DFT results

Compound & Space group & Theory & Result \\
\hline
Sr2Ta2O7 & Fd-3m & r2SCAN & highest polar longitudinal frequency 731 cm-1 \\
S2 Sb2 Te1 & R3m & r2SCAN+rVV10 and r2SCAN & electron Frohlich coupling 0.885; electron polaron binding 19 meV; electron polaron mass 0.59 m_e; hole Frohlich coupling 0.623; hole polaron binding 14 meV; hole polaron mass 0.35 m_e \\